Computed values

r2SCAN+rVV10 predicts that Hf0.25Zr0.75O2:Y (Pca2₁, 12.5% cation-site substitution, 3.12% of O sites vacant for charge balance) (mechanically free, single SQS configuration Zr21Hf7Y4O62, uniform polarization flip, spacer layers turn polar and polar layers turn into spacers) (remark: this method missed its lab check; a more distorted form of the stress-free polar phase is lower; real films switch at far lower fields) has an intrinsic coercive field from the path's steepest slope (forward) of 6.9 MV/cm and an intrinsic coercive field from the path's steepest slope (backward) of 4.0 MV/cm.
DFT-LDA predicts that wurtzite GaN co-doped with Zn (8.33% of cation sites) and Ti (8.33% of cation sites) (biaxially strained (+2%) (0001) film, single Ga40Zn4Ti4N48 SQS, coherent polarization reversal through the layered hexagonal phase) (remark: the same calculation in r2SCAN+rVV10 missed its lab check; real films switch at far lower fields) has an intrinsic coercive field from the path's steepest slope (forward) of 29.7 MV/cm and an intrinsic coercive field from the path's steepest slope (backward) of 29.2 MV/cm.